When an H atom (of a hydroxyl; nearest O at 1.000 and 1.61 Å; its O has Ga at 1.96 Å (which has 5 O), Zn at 2.07 Å (5 O), In at 2.55 Å (5 O)) at interstitial H (charge -1; as a hydroxyl; nearest metals Ga at 2.6 Å, Zn at 2.6 Å, Zn at 2.8 Å, In at 2.9 Å and In at 3.1 Å) in amorphous InGaZnO4 is calculated with r2SCAN (remark: such values missed their lab check, which had only other elements; a learned potential made the glass; metals trap two of the electrons, and in HSE06 such forms are almost never as stable as charge +1), the nuclear quadrupole coupling constant C_Q of ²H is 0.188 MHz and the quadrupole asymmetry parameter η is 0.02.